1. alpha-aluminum(III) oxide in #167, Al-site Y (YAl): r²SCAN with HSE06 band edges + a polaron self-interaction correction (remark: less sure for a partly filled d or f shell; the host's gap may be too narrow) charge-state transition level (0/1+) referenced to the VBM 1.20 eV, charge-state transition level (0/1+) under the CBM 6.91 eV
2. In on N's site in free-standing monolayer h-BN: dielectric-dependent range-separated hybrid r²SCAN (remark: such values missed their lab check) charge-state transition level (0/1+) referenced to the VBM 2.99 eV, position of the +1/0 defect transition level relative to E<sub>vac</sub> -4.85 eV, charge-state transition level (1-/0) referenced to the VBM 6.01 eV, position of the 0/-1 defect transition level relative to E<sub>vac</sub> -1.83 eV
3. IGZO (ZnInGaO<sub>4</sub>) in #160, Zn-site Nb (NbZn): DD-RSH-CAM (remark: less sure for a partly filled d or f shell; the host's gap may be too wide) charge-state transition level (2+/3+) referenced to the VBM 4.01 eV, charge-state transition level (2+/3+) under the CBM 0.45 eV
4. 4H-SiC in P63mc, interstitial Co: G₀W₀@r²SCAN + r²SCAN relaxation energies (remark: a lower state may be missing; less sure for a partly filled d or f shell; a charge may not be stable; the host's gap may be too narrow; not converged with the cell's size; not checked against measurements) charge-state transition level (1-/0) referenced to the VBM 1.90 eV
5. diamond cubic elemental silicon, C–N defect pair (C<sub>i</sub>–N<sub>i</sub>), lowest-energy configuration for each charge state: DD-r²SCAN charge-state transition level (1-/0) referenced to the VBM 0.81 eV, dε(0/-1)/dP, referenced to the VBM -8 meV/GPa, pressure coefficient of E<sub>C</sub> − ε(0/-1) -9 meV/GPa
6. monoclinic HfO2 in P21/c, Ca on Hf's site, in its lowest form at each charge: DD-r²SCAN (remark: a doubtful state; not checked against measurements) charge-state transition level (2-/0) referenced to the VBM 1.59 eV, dε(0/-2)/dP, referenced to the VBM 13 meV/GPa, pressure coefficient of E<sub>C</sub> − ε(0/-2) -5 meV/GPa
7. wurtzite cadmium(II) selenide, Si at an interstitial site (Si<sub>i</sub>): HSE06 + a hydrogenic model with r²SCAN's band mass (remark: a lower state may be missing; spin-orbit coupling matters here, and is left out; this method missed its lab check) charge-state transition level (1+/2+) referenced to the VBM 1.52 eV, charge-state transition level (1+/2+) under the CBM 0.07 eV
8. 2H-MoS2 in P63/mmc, P on S's site: DD-RSH-CAM (remark: may be too deep; this method missed its lab check) charge-state transition level (1-/0) referenced to the VBM 0.17 eV, charge-state transition level (1-/0) under the CBM 1.30 eV